DFT results

## YAl(110) surface (Pm-3m), 10.1 Å film
r²SCAN+rVV10 results
work function: 3.34 eV

## K4AgAuP2 (C2/m), V_P^{0} defect, 32-atom cell
r²SCAN+D3(BJ) results
net spin moment of the cell: 0.901 μB
largest spin moment on one atom: 0.047 μB

## In3N2P (R3), V_P^{0} defect (site 1 of 2), 24-atom cell
mBEEF results
calculated gap between filled and empty levels: 0.000 eV

## Hf2VSnSe8 (P2/m)
GAM results
remark: not the ground state; doubtful: it includes the strain energy of another functional's geometry
energy of formation: -0.45 eV per atom